compound, space group, case, theory, remark, result
AlH(CH3)Cl* dissociating to Al(CH3)Cl* + H* on Al/Cu-terminated η2-CuAl(001) (b < c < a), -, -, rev-vdW-DF2, -, "transition-state Al–H bond length for the bond being broken 2.15 angstrom; ν‡ (magnitude of the imaginary frequency, fixed slab) 313 1/cm; ΔE_ZPE‡ for the forward reaction -0.07 eV"
O vacancy with added 2 F near the interface of HfO2/SiO2 on Si(001) (model 2), -, "top interface SiO2/Si(001), no. 1, 0.0 Å on the Si side", HSE06, one site in one model, total spin magnetization in charge state 0 0.00 μB
α-cristobalite SiO2(101) slab bearing 4.9 single silanols (≡Si-OH) per square nanometer of surface, -, "band of the Hf-O stretch of OH bonded to Hf (mixed with the bend of OH bonded to Hf; 2 modes per cell) at the reacting site after the step Hf-O-H* + Zr(NMe2)4 → Hf-O-Zr(NMe2)3* + HNMe2 (earlier: HfCl4 binds at O-H and loses Cl as HCl, then H2O replaces the grafted group's Cl with OH, releasing HCl (three times)), 1.6 nm² per periodic cell", r2SCAN+rVV10, "not checked against measurements; the product may have lower forms; less sure, as it couples to atoms that were held", per-cell infrared absorption intensity for light polarized normal to the surface 1.4 km/mol
a-In-Zn-O (cation ratio In:Zn = 2:1), -, "O atom (of a hydroxyl; neighbours In at 2.21 Å (which has 6 O), In at 2.23 Å (5 O); H at 0.986 Å; 0.99 Å from the defect) at an O vacancy holding two H (charge +2; as one H on metal and a hydroxyl; the missing O was bonded to 4 In; nearest metals In at 1.9 Å, In at 2.0 Å, In at 2.4 Å, In at 2.6 Å and In at 3.3 Å)", LAK on r2SCAN geometries, such values missed their lab check; a learned potential made the glass; includes a lasting rearrangement of the glass, ¹⁷O quadrupole coupling C_Q (eQV_zz/h) 5.57 MHz; EFG asymmetry parameter η 0.87
"hydroxylated monoclinic HfO2(-111), with 2.3 terminal OH and 2.3 bridging OH per nm²", -, "surface Hf atom (bonded to 6 O, and to Br of the adsorbate; 1.5 Å below the adsorbate-free surface's top heavy atom; one of 2 alike) beside intact adsorbed SiBr4, coverage 0.76 per nm²", PBEsol ΔSCF on r2SCAN+rVV10 geometries, "its lab check passed, but had no case like this; partly dissociated, with a bond stretched by over 18%; at best metastable, as a reacted form is lower; less sure for a transition metal in a compound", XPS chemical shift of Hf 4f7/2 from the substrate component 0.25 eV
theta-alumina, C2/m, "Si(Al)–Si(Al) complex, charge +1, spin 1/2, on the Al site with 4 O at a mean 1.77 Å and the Al site with 4 O at a mean 1.77 Å, about Cs symmetry, nucleus: O with 1 Si at 1.67 Å and 2 Al at 1.92 Å, 1.67 Å from the atom with the most spin, mean of 2 alike", r2SCAN on HSE06 geometries, this charge is never the stable one, Voronoi atomic spin population ρ 0.056 electrons
2H-WSe2, P63/mmc, "Cl on Se's site next to a vacancy of W, 2H polytype, at the measured lattice, charge 0, C1 but nearly Cs symmetry", HSE06, the ground state's spin is unsure, average distance between the defect Cl atom and 2 neighboring W atoms 2.433 angstrom
amorphous Ga-Zn oxide (Ga:Zn = 5:1), -, "O atom (neighbours Ga at 1.90 Å (which has 5 O), Ga at 1.95 Å (6 O), Zn at 1.97 Å (4 O); 2.69 Å from the defect) at interstitial H (charge -1; as H on metal; nearest metals Ga at 1.5 Å, Zn at 2.0 Å, Ga at 3.0 Å, Ga at 3.3 Å and Ga at 3.3 Å)", r2SCAN ΔSCF, "not checked against measurements; a learned potential made the glass; usually not the lowest form at this charge; includes a lasting rearrangement of the glass; without the cell's charged background, about 0.2 eV higher per unit of positive charge", O 1s core-level binding energy shift relative to the O average in the defect-free film -1.31 eV
reaction Al(CH3)2Cl* → Al(CH3)Cl* + CH3* on Al-terminated RuAl(100) precovered with 2.5 acac per nm², -, "1.61 nm² cell, acac: acetylacetonate", optB88-vdW//rev-vdW-DF2, the same calculation in rev-vdW-DF2 missed its lab check on clean surfaces' barriers; the saddle has no imaginary mode on a rigid slab; it binds differently on the clean surface; the clean surface's cell may differ in width, "transition-state destabilisation relative to the clean surface, both energies referenced to the gas (positive = less stable) 0.04 eV"
tetragonal ZrO2 (P42/nmc), -, "film constrained in plane to the (011) net of the polar phase, biaxially strained by +2%, in its own energetically favored orientation", r2SCAN+rVV10, -, mean of the two in-plane normal stresses (positive in tension) 5.3 GPa
Hf on Ga's site near the interface of amorphous HfO2 on amorphous InGaZnO4, -, "6.1 Å into the amorphous InGaZnO4 from interface 1, at a site bonded to 4 O", HISS, one site in one model; shallow levels aren't counted, stable charge state across the a-InGaZnO4 band gap 1 e
Mn substituting for Co at the coincidence interface of Si-terminated CoSi2(111) with Ru(0001), -, "0.86 nm² of interface per solute atom, supercell with 7:13 surface cells, rotation angle 5.2°, in-plane strains in Ru of 2% and 2%", r2SCAN, "this method missed its lab check; an idealized interface, with no sites tried inside the Ru; the conductor would break within itself first", "Rice-Wang strengthening energy per solute atom (positive = strengthening, negative = embrittling), solute remaining on the Ru surface 1.11 eV; W_sep(segregated) − W_sep(clean), solute on the Ru free surface 0.21 J/m2"
an O vacancy with 2 Y in place of 2 Hf beside it near the interface of monoclinic HfO2(001) on amorphous SiO2, -, 0.2 Å into the monoclinic HfO2 from interface 1, TASK, one site in one model; shallow levels aren't counted; the defect moves or rebonds away from this site, most stable charge state for E_F at the valence band maximum of monoclinic HfO2 0.00 e; defect charge state favoured when the Fermi level sits at the conduction-band minimum of m-HfO2 -2 e
a-In–Ga–Zn–O with cation ratio In:Ga:Zn = 1:3:6, -, "O atom (bonded to 2 In and 1 Ga at 1.81 to 2.14 Å), non-defective cell, melt-quench realization 8", LAK on r2SCAN geometries, such values missed their lab check; a learned potential made the glass, ¹⁷O quadrupole coupling C_Q (eQV_zz/h) 3.60 MHz
a-Ga-Zn-O (cation ratio Ga:Zn = 2:1), -, "Zn atom (bonded to 4 O; 3.34 Å from the defect) at an O vacancy (charge 0; the missing O was bonded to 2 Ga and 1 Zn; nearest metals Ga at 1.4 Å, Zn at 1.7 Å, Ga at 1.8 Å, Zn at 3.3 Å and Ga at 3.5 Å)", HSE06 on r2SCAN geometries, such values missed their lab check; a learned potential made the glass, electric quadrupole interaction constant C_Q(⁶⁷Zn) 24.6 MHz
wurtzite GaN, P63mc, "Pt on Ga's site, charge +1, spin 1, about Cs symmetry, nucleus: N with 3 Ga at 1.94 to 1.99 Å and 1 Pt at 2.03 Å, 2.03 Å from the atom with the most spin, mean of 2 alike", PBEsol on HSE06 geometries, the ground state is unsure, ¹⁴N isotropic hyperfine coupling constant 7.99 MHz; dipolar hyperfine coupling T of ¹⁴N (A∥ = A_iso + 2T) 3.83 MHz; C_Q(¹⁴N) 1.77 MHz; Voronoi atomic spin population ρ 0.229 electrons